Simulation summary

bixbyite In₂O₃ [Ia3̄], Zn_In center, indium site having 6 oxygen neighbours, mean distance 2.19 Å, excess of spin-up over spin-down worth 2 μB at charge +1 and 1 μB at charge 0; r²SCAN (remark: the same atoms are lower as another defect; the host also self-traps holes; such energies were too low in their lab check); vertical photoionization energy (hole release from charge +1): 0.37 eV